Calculated properties

Compound & Space group & Functional & Θ_D (elastic) [K] \\
\hline
Al1 Ca2 Sn3 & Cm & PBEsol & 215.4 \\
Hf1 N4 W1 Zr2 & Pmm2 & PBEsol & 568.0 \\
ordered Mg₀.₂₅Hg₀.₂₅Zn₀.₅S & P3m1 & PBEsol & 261.8 \\
Au1 Ni2 Ta1 & I4/mmm & PBEsol & 299.1 \\